Calculated properties

We ran r2SCAN on the (10-10) surface of MgZn7O8 [P3m1] and found that its specific surface energy is 1.1 J m⁻².
We ran PBEsol on Al₂Ru₃Sc [P3̄m1, trigonal] and found that its elastic shear modulus is 84 GPa and its Young's modulus E is 221 GPa.
When NaP2 [C2/m] is calculated with AMSET without the carriers' screening of phonons (r2SCAN's bands fitted to HSE06's, with spin-orbit coupling), the μp at 600 K from AMSET is 12 cm² V⁻¹ s⁻¹, the maximum p-type power factor at 600 K from AMSET is 5.3 μW/(cm K²), the Seebeck coefficient calculated with AMSET at 600 K and a hole concentration of 10¹⁹ cm⁻³ is 373 μV/K, the peak p-type ZT at 600 K with an assumed lattice thermal conductivity is 0.27, the μh (AMSET, 600 K, second-best axis) is 14 cm² V⁻¹ s⁻¹ and the hole POP scattering rate at 600 K (undoped crystal) is 218.0 per ps.
We ran r2SCAN+rVV10, for the best-conducting or the mean polarisation on Bi₃In₄Pb [I4/mcm, tetragonal] and found that its lowest plasmon energy ħω_p (highest-conductivity or averaged polarization) is 12.72 eV.
When CdTe₅Zn₄ [I4̄m2, tetragonal] is calculated with HSE06, the theoretical VBM–CBM gap is 2.1 eV.
When GeS₂Sc₃ [Immm, orthorhombic] is calculated with r2SCAN, the E_f is -1.8 eV/atom.
We ran strained cells' levels (r2SCAN, without spin-orbit coupling) on Ag₂MgSe₄Si [I4̄, tetragonal] and found that its electron DP constant is 4.6 eV.
We ran r2SCAN+rVV10 on the (112) face of GeHf₃O₈ [I4̄2m, tetragonal] and found that its specific surface energy is 1.8 J m⁻².
We ran G0W0@r2SCAN on Al₂O₇Si₂ [C2/c, monoclinic] (gap: G0W0, wavelength: 308, thickness: 500) and found that its theoretical G₀W₀ quasiparticle gap to which the spectrum is aligned is 8.85 eV.
When SbCl₅ (antimony pentachloride) [P6₃/mmc, hexagonal] is calculated with r2SCAN+D4, the mass per unit volume is 2.64 g/cm3 and the decomposition energy ΔEd (compound minus competing phases) is 22 meV atom⁻¹.
We ran HSE06 with spin-orbit coupling, on the junction's k-mesh on GeInSe₃ [P3̄1m, trigonal] and found that its theoretical energy gap Eg of the crystal forming the junction (spin-orbit interaction included) is 1.49 eV.
We ran G0W0@r2SCAN on In₄Se₃ (tetraindium triselenide) [Pnnm, orthorhombic] and found that its minimum vertical gap from one-shot GW before the excitonic correction is 0.78 eV.